optB88-vdW predicts that a neutral Mo antisite on the Al site (MoAl) (next to 7 Al, 3 Cu and 2 Mo) in TaMoCuAl8 in #8 (33-atom cell, chemical potentials of the pure elements) (remark: doubtful: it includes the strain energy of another functional's geometry) has a ΔEf of 0.95 eV.
MS-B86bl predicts that a neutral Tl-on-Br antisite in TlCdAsBr6 in P312 (27-atom cell, from the pure elements) (remark: doubtful: it includes the strain energy of another functional's geometry) has a ΔEf of 1.59 eV.
PBEsol gives a neutral vacancy on the Sc sublattice (VSc) (14-fold site) in Sc3Pd4Ag in #166 (32-atom cell, chemical potentials of the pure elements) (remark: doubtful) a ΔEf of 2.74 eV.
SevenNet-0 (machine-learned potential) gives a neutral Au-on-V antisite in VAu in P4/nmm (32-atom cell, V-rich) (remark: doubtful: it relaxed to a cell whose proportions differ from the given one's by over 8%) a ΔEf of 1.39 eV.
HSE06 gives a neutral vacancy on the Pd sublattice (VPd) (site 3 of 3) in Ca4RhPd3 in #123 (32-atom cell, chemical potentials of the pure elements) (remark: doubtful: it includes the strain energy of another functional's geometry) a ΔEf of 1.21 eV.
PET-MAD-S 1.6 (machine-learned potential) predicts that a neutral vacancy on the Ga sublattice (VGa) (next to 2 Ag, 8 Ga and 2 Sn) in AgGa6Sn in #123 (32-atom cell, chemical potentials of the pure elements) (remark: doubtful: it relaxed to a cell whose proportions differ from the given one's by over 8%) has a ΔEf of -0.27 eV.
r²SCAN+rVV10 predicts that a neutral Mn antisite on the Fe site (MnFe) in Mn2FeAl in #216 (32-atom cell, chemical potentials of the pure elements) has a ΔEf of -0.15 eV.
r2SCAN predicts that a neutral vacancy on the Ba sublattice (VBa) in Ba2Au4In3Sb in #115 (30-atom cell, chemical potentials of the pure elements) has a ΔEf of 3.29 eV.